CdHg2Zn5Se8 [Pm, #6], using the CdHg2Zn5S8 cell parameters / PBE / mean electron mass 0.12 electron masses
PdAu [R-3m], -0.5% biaxial strain in the (10-10) plane / PET-OMAD-S (machine-learned potential) / volume 16 Å³ per atom
Ag2Co2O3 [P21/c, #14] / r2SCAN / computed gap between filled and empty bands at the mesh's k-points, which can be wider than the band gap (0 if under 0.1 eV) 0.00 eV
Li4CoCuIn2 [R3m, #160], +1.5% biaxial strain in (11-20), no Poisson relaxation / PBEsol / density of states within about 0.2 eV of the Fermi level 0.552 states/eV per atom / spin polarisation near the Fermi level -22.79 % / largest spin moment on one atom 0.452 μB / energy relative to the unstrained cell 2.858 meV/atom / mean in-plane stress, positive in tension 1.993 GPa
InAlPAs [Pmm2, #25] / HSE06 / computed smallest direct gap 1.582 eV
Rh2Cu [I4/mcm] / PBEsol / density 11.16 g/cm³ / mean distance to the nearest neighbour 2.421 Å / lattice constant a 5.961 Å / lattice constant c 4.512 Å / mean distance from the Rh site to its 5 nearest neighbours 2.532 Å
zinc-blende gallium bismuthide, under uniaxial strain of +0.5% in the [110] direction / PW91 / density of states within about 0.2 eV of the Fermi level 0.094 states/eV per atom
Mn2TeSe [P3m1] / PBE (remark: doubtful) / density of states within about 0.2 eV of the Fermi level 0.415 states/eV per atom / spin polarisation near the Fermi level -49.70 %